DFT results

harmonic transition-state theory on r2SCAN+rVV10//rev-vdW-DF2 run on surface dissociation step CH3CH2CH2CH2* + * → CH3CH2CH2CH* + H* on Al/Sc-terminated Al3Sc(111) (remark: the same calculation in rev-vdW-DF2 missed its lab check on barriers) finished: log10 of the forward rate constant in s⁻¹ (200 °C) = 4.4, log10 of the forward rate constant in s⁻¹ (300 °C) = 5.9, log10 of the forward rate constant in s⁻¹ (400 °C) = 7.0, log10 of the backward rate constant in s⁻¹ (300 °C, per site at unit coverages) = 1.7
harmonic transition-state theory on optB88-vdW//rev-vdW-DF2 run on the reaction SiH4* + Cl* → SiH3* + HCl* on Ni/Si-terminated NiSi(111) (remark: the same calculation in rev-vdW-DF2 missed its lab check on barriers; DFT didn't follow the whole path) finished: log10 of the forward rate constant in s⁻¹ (200 °C, per site at unit coverages) = -3.6, log10 of the forward rate constant in s⁻¹ (300 °C, per site at unit coverages) = -1.1, log10 of the forward rate constant in s⁻¹ (400 °C, per site at unit coverages) = 0.7, log10 of the backward rate constant in s⁻¹ (300 °C, per site at unit coverages) = 5.2
harmonic transition-state theory on RPBE//rev-vdW-DF2 run on SiI2_ads → SiI_ads + I_ads on silicon-terminated TaSi2(10-12) finished: log10 of the forward rate constant in s⁻¹ (200 °C) = 12.3, log10 of the forward rate constant in s⁻¹ (300 °C) = 12.3, log10 of the forward rate constant in s⁻¹ (400 °C) = 12.4, log10 of the reaction probability per collision from the gas (300 °C) = 0.0
harmonic transition-state theory on rev-vdW-DF2 run on reaction Ru(dmpd)2* + O* → Ru(CH3C(CH)CHC(CH2)CH3)(dmpd)* + OH* on Ru(10-15), dmpd: 2,4-dimethylpentadienyl (remark: this method missed its lab check on barriers; a much lower path may exist) finished: log10 of the forward rate constant in s⁻¹ (200 °C, per site at unit coverages) = -3.4, log10 of the forward rate constant in s⁻¹ (300 °C, per site at unit coverages) = -0.6, log10 of the forward rate constant in s⁻¹ (400 °C, per site at unit coverages) = 1.3, log10 of the backward rate constant in s⁻¹ (300 °C, per site at unit coverages) = -10.7
harmonic transition-state theory on RPBE//rev-vdW-DF2 run on the reaction CH3CN* → CH3C* + N* on Ir(111) finished: log10 of the forward rate constant in s⁻¹ (200 °C) = 3.7, log10 of the forward rate constant in s⁻¹ (300 °C) = 5.4, log10 of the forward rate constant in s⁻¹ (400 °C) = 6.6, log10 of the backward rate constant in s⁻¹ (300 °C, per site at unit coverages) = -1.9, log10 of the reaction probability per collision from the gas (300 °C) = -8.7
harmonic transition-state theory on RPBE//rev-vdW-DF2 run on reaction W(N(CH3)2)* → W* + N(CH3)2* on Si-terminated tetragonal WSi2(112) (remark: the saddle has no imaginary mode on a rigid slab; the barrier may be too low, as DFT didn't follow the whole path) finished: log10 of the forward rate constant in s⁻¹ (200 °C) = -5.6, log10 of the forward rate constant in s⁻¹ (300 °C) = -2.7, log10 of the forward rate constant in s⁻¹ (400 °C) = -0.6, log10 of the backward rate constant in s⁻¹ (300 °C, per site at unit coverages) = 4.3
harmonic transition-state theory on rev-vdW-DF2 run on reaction Hf(Cp)* + H* → Hf* + CpH* on Si-terminated HfSi(210) (axes b < c < a) (remark: this method missed its lab check on barriers; only an estimate, as no saddle converged) finished: log10 of the forward rate constant in s⁻¹ (200 °C, per site at unit coverages) = -18.3, log10 of the forward rate constant in s⁻¹ (300 °C, per site at unit coverages) = -12.9, log10 of the forward rate constant in s⁻¹ (400 °C, per site at unit coverages) = -9.1, log10 of the backward rate constant in s⁻¹ (300 °C, per site at unit coverages) = 7.2
harmonic transition-state theory on rev-vdW-DF2 run on surface dissociation step HCHO* + * → CH2* + O* on Al/Ni-terminated NiAl(110) (remark: this method missed its lab check on barriers) finished: log10 of the forward rate constant in s⁻¹ (200 °C) = 6.6, log10 of the forward rate constant in s⁻¹ (300 °C) = 7.8, log10 of the forward rate constant in s⁻¹ (400 °C) = 8.6, log10 of the backward rate constant in s⁻¹ (300 °C, per site at unit coverages) = 2.8, log10 of the reaction probability per collision from the gas (300 °C) = -0.1
harmonic transition-state theory on r2SCAN+rVV10//rev-vdW-DF2 run on the reaction CH3OH* → CH3O* + H* on Mo(110) precovered with 7.1 F per nm², 1.12 nm² cell (remark: the same calculation in rev-vdW-DF2 missed its lab check on clean surfaces' barriers; the barrier may be too high, as the path starts above the reactants' lowest state; the layer rearranges into a higher form than its reference, and a lower one may exist) finished: log10 of the forward rate constant in s⁻¹ (200 °C) = 8.6, log10 of the forward rate constant in s⁻¹ (300 °C) = 9.5, log10 of the forward rate constant in s⁻¹ (400 °C) = 10.1, log10 of the backward rate constant in s⁻¹ (300 °C, per site at unit coverages) = -2.5
harmonic transition-state theory on optB88-vdW//rev-vdW-DF2 run on CFC(O)O* → CC(O)O* + F* on Rh(211) (remark: the same calculation in rev-vdW-DF2 missed its lab check on barriers) finished: log10 of the forward rate constant in s⁻¹ (200 °C) = 7.7, log10 of the forward rate constant in s⁻¹ (300 °C) = 8.7, log10 of the forward rate constant in s⁻¹ (400 °C) = 9.4, log10 of the backward rate constant in s⁻¹ (300 °C, per site at unit coverages) = -1.4
harmonic transition-state theory on optB88-vdW//rev-vdW-DF2 run on reaction Ti(N(CH3)2)2* → Ti(CH3NCH2)(N(CH3)2)* + H* on Al-terminated γ-TiAl(110) (remark: the same calculation in rev-vdW-DF2 missed its lab check on barriers; the barrier may be too low, as DFT didn't follow the whole path) finished: log10 of the forward rate constant in s⁻¹ (200 °C) = 8.1, log10 of the forward rate constant in s⁻¹ (300 °C) = 8.9, log10 of the forward rate constant in s⁻¹ (400 °C) = 9.5, log10 of the backward rate constant in s⁻¹ (300 °C, per site at unit coverages) = 6.2
harmonic transition-state theory on optB88-vdW//rev-vdW-DF2 run on the reaction AlH(dmap)* → Al(dmap)* + H* on Al-terminated θ-CuAl2(001), dmap: 1-dimethylamino-2-propoxide (remark: the same calculation in rev-vdW-DF2 missed its lab check on barriers; the saddle has no imaginary mode on a rigid slab; the surface itself rearranges) finished: log10 of the forward rate constant in s⁻¹ (200 °C) = 6.9, log10 of the forward rate constant in s⁻¹ (300 °C) = 7.9, log10 of the forward rate constant in s⁻¹ (400 °C) = 8.6, log10 of the backward rate constant in s⁻¹ (300 °C, per site at unit coverages) = 10.3
harmonic transition-state theory on optB88-vdW//rev-vdW-DF2 run on surface dissociation step SiFI* + * → SiI* + F* on Co/Si-terminated CoSi(100) (remark: the same calculation in rev-vdW-DF2 missed its lab check on barriers) finished: log10 of the forward rate constant in s⁻¹ (200 °C) = 5.1, log10 of the forward rate constant in s⁻¹ (300 °C) = 6.5, log10 of the forward rate constant in s⁻¹ (400 °C) = 7.4, log10 of the backward rate constant in s⁻¹ (300 °C, per site at unit coverages) = 7.3
harmonic transition-state theory on optB88-vdW//rev-vdW-DF2 run on the reaction (EtCp)* → cyclo[C(CHCH3)CHCHCHCH]* + H* on Si-terminated CoSi2(111) (remark: the same calculation in rev-vdW-DF2 missed its lab check on barriers; the barrier may be too low, as DFT didn't follow the whole path) finished: log10 of the forward rate constant in s⁻¹ (200 °C) = 3.9, log10 of the forward rate constant in s⁻¹ (300 °C) = 5.4, log10 of the forward rate constant in s⁻¹ (400 °C) = 6.5, log10 of the backward rate constant in s⁻¹ (300 °C, per site at unit coverages) = 4.3
harmonic transition-state theory on RPBE//rev-vdW-DF2 run on Al(CH3)Cl2* → Al(CH3)Cl* + Cl* on Ni(111) (remark: a bond is so stretched that an adsorbate may be little more than its pieces) finished: log10 of the forward rate constant in s⁻¹ (200 °C) = 12.4, log10 of the forward rate constant in s⁻¹ (300 °C) = 12.4, log10 of the forward rate constant in s⁻¹ (400 °C) = 12.4
harmonic transition-state theory on r2SCAN+rVV10//rev-vdW-DF2 run on reaction SiH2SiH2* → 2 SiH2* on Si-terminated C54-TiSi2(111) (remark: the same calculation in rev-vdW-DF2 missed its lab check on barriers; the saddle has no imaginary mode on a rigid slab) finished: log10 of the forward rate constant in s⁻¹ (200 °C) = 9.6, log10 of the forward rate constant in s⁻¹ (300 °C) = 10.1, log10 of the forward rate constant in s⁻¹ (400 °C) = 10.4, log10 of the backward rate constant in s⁻¹ (300 °C, per site at unit coverages) = 8.0
harmonic transition-state theory on RPBE//rev-vdW-DF2 run on the reaction SiH2N(C(CH3)(NCH(CH3)2))(CH(CH3)2)* → SiHN(C(CH3)(NCH(CH3)2))(CH(CH3)2)* + H* on Cu(111) finished: log10 of the forward rate constant in s⁻¹ (200 °C) = 6.1, log10 of the forward rate constant in s⁻¹ (300 °C) = 7.3, log10 of the forward rate constant in s⁻¹ (400 °C) = 8.2, log10 of the backward rate constant in s⁻¹ (300 °C, per site at unit coverages) = 7.8
harmonic transition-state theory on rev-vdW-DF2 run on CH2NH2(ads) → CH2(ads) + NH2(ads) on Mo3Si(110) with Si termination (remark: this method missed its lab check on barriers) finished: log10 of the forward rate constant in s⁻¹ (200 °C) = 1.5, log10 of the forward rate constant in s⁻¹ (300 °C) = 3.6, log10 of the forward rate constant in s⁻¹ (400 °C) = 5.1, log10 of the backward rate constant in s⁻¹ (300 °C, per site at unit coverages) = 0.9
harmonic transition-state theory on rev-vdW-DF2 run on the reaction Rh(C2H4)* → Rh* + C2H4* on Al/Rh-terminated RhAl(110) (remark: this method missed its lab check on barriers) finished: log10 of the forward rate constant in s⁻¹ (200 °C) = 5.7, log10 of the forward rate constant in s⁻¹ (300 °C) = 6.8, log10 of the forward rate constant in s⁻¹ (400 °C) = 7.6, log10 of the backward rate constant in s⁻¹ (300 °C, per site at unit coverages) = 9.7
harmonic transition-state theory on rev-vdW-DF2 run on the reaction CH2C(CH)CH* → CH2C(C)CH* + H* on Ru/Si-terminated CsCl-type RuSi(110) (remark: this method missed its lab check on barriers) finished: log10 of the forward rate constant in s⁻¹ (200 °C) = 7.9, log10 of the forward rate constant in s⁻¹ (300 °C) = 8.8, log10 of the forward rate constant in s⁻¹ (400 °C) = 9.4, log10 of the backward rate constant in s⁻¹ (300 °C, per site at unit coverages) = 10.7
harmonic transition-state theory on rev-vdW-DF2 run on CHCC(ads) → CH(ads) + C2(ads) on Al3Ti(110) with Al termination (remark: this method missed its lab check on barriers) finished: log10 of the forward rate constant in s⁻¹ (200 °C) = -4.3, log10 of the forward rate constant in s⁻¹ (300 °C) = -1.3, log10 of the forward rate constant in s⁻¹ (400 °C) = 0.9, log10 of the backward rate constant in s⁻¹ (300 °C, per site at unit coverages) = 4.1
harmonic transition-state theory on optB88-vdW//rev-vdW-DF2 run on reaction cyclo[CH(Si)CHCHCHCH]* → (Cp)* + Si* on Si-terminated hexagonal MoSi2(10-11) (remark: the same calculation in rev-vdW-DF2 missed its lab check on barriers) finished: log10 of the forward rate constant in s⁻¹ (200 °C) = 1.3, log10 of the forward rate constant in s⁻¹ (300 °C) = 3.6, log10 of the forward rate constant in s⁻¹ (400 °C) = 5.2, log10 of the backward rate constant in s⁻¹ (300 °C, per site at unit coverages) = 7.5
harmonic transition-state theory on r2SCAN+rVV10//rev-vdW-DF2 run on SiHN(CH3)2(ads) → N(CH3)2(ads) + SiH(ads) on IrSi(011) with Si termination, axes b < a < c (remark: the same calculation in rev-vdW-DF2 missed its lab check on barriers) finished: log10 of the forward rate constant in s⁻¹ (200 °C) = 5.8, log10 of the forward rate constant in s⁻¹ (300 °C) = 7.2, log10 of the forward rate constant in s⁻¹ (400 °C) = 8.2, log10 of the backward rate constant in s⁻¹ (300 °C, per site at unit coverages) = 11.3
harmonic transition-state theory on rev-vdW-DF2 run on dissociation of adsorbed CH2NCH into adsorbed CH2NC and an adsorbed H atom on Ni-terminated δ-Ni2Si(100) (axes b < a < c) (remark: this method missed its lab check on barriers) finished: log10 of the forward rate constant in s⁻¹ (200 °C) = 3.9, log10 of the forward rate constant in s⁻¹ (300 °C) = 5.3, log10 of the forward rate constant in s⁻¹ (400 °C) = 6.4, log10 of the backward rate constant in s⁻¹ (300 °C, per site at unit coverages) = 5.4
harmonic transition-state theory on optB88-vdW//rev-vdW-DF2 run on cleavage of adsorbed cyclo[CH(SiI3)CHCHCHCH] into adsorbed cyclopentadienyl and adsorbed SiI3 on the Si-terminated NiSi2(111) surface (remark: the same calculation in rev-vdW-DF2 missed its lab check on barriers; a lower path, on which other bonds change too, may exist) finished: log10 of the forward rate constant in s⁻¹ (200 °C) = 0.1, log10 of the forward rate constant in s⁻¹ (300 °C) = 2.7, log10 of the forward rate constant in s⁻¹ (400 °C) = 4.5, log10 of the backward rate constant in s⁻¹ (300 °C, per site at unit coverages) = -2.5, log10 of the reaction probability per collision from the gas (300 °C) = -1.9
harmonic transition-state theory on optB88-vdW//rev-vdW-DF2 run on surface dissociation step CoH(PF3)4* + * → Co(PF3)4* + H* on Al/Co-terminated CoAl(110) (remark: the same calculation in rev-vdW-DF2 missed its lab check on barriers) finished: log10 of the forward rate constant in s⁻¹ (200 °C) = 11.3, log10 of the forward rate constant in s⁻¹ (300 °C) = 11.7, log10 of the forward rate constant in s⁻¹ (400 °C) = 11.9, log10 of the backward rate constant in s⁻¹ (300 °C, per site at unit coverages) = -0.4, log10 of the reaction probability per collision from the gas (300 °C) = -0.3
harmonic transition-state theory on rev-vdW-DF2 run on elementary step CCCH2CH(O)O* + O* → CCCHCH(O)O* + OH* on W(110) (remark: this method missed its lab check on barriers) finished: log10 of the forward rate constant in s⁻¹ (200 °C, per site at unit coverages) = -8.0, log10 of the forward rate constant in s⁻¹ (300 °C, per site at unit coverages) = -4.3, log10 of the forward rate constant in s⁻¹ (400 °C, per site at unit coverages) = -1.7, log10 of the backward rate constant in s⁻¹ (300 °C, per site at unit coverages) = 7.7
harmonic transition-state theory on RPBE//rev-vdW-DF2 run on reaction CH2CHCHC* → CHCHCHC* + H* on Si-terminated ZrSi2(021) (axes c < a < b) finished: log10 of the forward rate constant in s⁻¹ (200 °C) = 1.6, log10 of the forward rate constant in s⁻¹ (300 °C) = 3.5, log10 of the forward rate constant in s⁻¹ (400 °C) = 4.9, log10 of the backward rate constant in s⁻¹ (300 °C, per site at unit coverages) = 5.3